We ran RPBE//r²SCAN+rVV10 on the reaction Sr* + NH3(g) → Sr(NH3)* at a top Sr atom (originally bonded to 7 F) on SrF$_{2}$(111) (1.29 nm^2 surface supercell) (remark: not checked against measurements) and found that its ligand uptake energy (negative = exothermic) is -0.28 eV.
We ran RPBE at r²SCAN's lattice on a complex of boron on the aluminum site and carbon on the nitrogen site in AlN (charge state +2, Cs symmetry) and found that its ⟨d(B–N)⟩ over 2 N neighbors of the defect B is 1.508 Å and its bond length r(C–B) in the defect centre is 1.545 Å.
When the reaction Ru(C6H6)(chd)* → Ru(cyclo[CH2CHCHCHCHCH])(C6H6)* + H* on Al-terminated RuAl(100) precovered with 6.2 CH3 per nm² (1.61 nm² cell, chd: 1,3-cyclohexadiene) is calculated with harmonic transition-state theory on optB88-vdW//rev-vdW-DF2 (remark: the same calculation in rev-vdW-DF2 missed its lab check on clean surfaces' barriers; may be too fast, as any rise to the separated fragments isn't counted), the log₁₀ of the forward rate constant k$_{f}$ (s⁻¹) at 200 °C is 4.7, the log₁₀ of the forward rate constant k$_{f}$ (s⁻¹) at 300 °C is 6.1 and the log₁₀ of the forward rate constant k$_{f}$ (s⁻¹) at 400 °C is 7.2.
When H adatom on the Rh(211) surface with an initial H areal density of 11.2 nm⁻² (cell cross-section 1.78 nm^2) is calculated with RPBE//rev-vdW-DF2 (remark: the same calculation in rev-vdW-DF2 missed its lab check on clean surfaces; the clean surface's cell may differ in width), the ΔΔE_ads vs. clean surface (positive = weaker binding) is 0.15 eV.
When the step Ru(acac)3* → Ru(CH$_{3}$C(O)CHC(CH$_{2}$)O)(acac)2* + H* on an Ru(10$\bar{1}$5) slab carrying 8.9 preadsorbed H per nm² (1.69 nm² cell, acac: acetylacetonate) is calculated with harmonic transition-state theory on RPBE//rev-vdW-DF2 (remark: may be too fast, as any rise to the separated fragments isn't counted), the log10 of the reactive sticking probability at 300 °C, assuming no blocking by the layer is -20.1.
When the band of the O-H stretch of weakly hydrogen-bonded OH bonded to Si (2 modes per cell) at the reacting site after the step Al-O-H* + HfCl4 → Al-O-HfCl3* + HCl (earlier: AlMe3 monomer binds at O-H and loses Me as CH4, then H2O replaces the grafted group's Me with OH, releasing CH4 (twice)) on α-cristobalite SiO$_{2}$(101) with a single-silanol density of 4.9 nm⁻² (supercell cross-section 1.6 nm²) is calculated with r²SCAN+rVV10 (remark: the product may have lower forms), the average interatomic distance in the bonds that stretch is 0.964 Å, the Cartesian IFC between the bonded atoms in the bond direction is 48.5 eV/Å² and the r(H···Cl/O) hydrogen bond is 2.50 Å.
When the reaction Zn(C2H5)2(g) → ZnC2H5* + C2H5* (dissociative adsorption) at two atoms of one trimer (bare As and bare As) on bare GaAs(111)B surface in its (2×2) phase (periodic surface cell, 1.66 nm²) is calculated with HSE06-D3(BJ)//r²SCAN+rVV10 (remark: not checked against measurements), the adsorption energy before reaction (negative if bound) is -0.70 eV and the energy change on going from the separated reactants to the product is -1.56 eV.
We ran optB86b-vdW on r²SCAN geometries on K on Zr's site in ZrB2 [P6/mmm] (remark: not checked against measurements; may not be converged with the cell's size) and found that its dissolution energy of K with elemental bulk K and Zr as reference states is 7.01 eV.